Formula & Symmetry & Case & Method & net spin moment [μB/atom] \\
\hline
FeIr3 & P4/mmm, No. 123 & (110)-plane biaxial strain: +3.6% & AM05 & 0.00 \\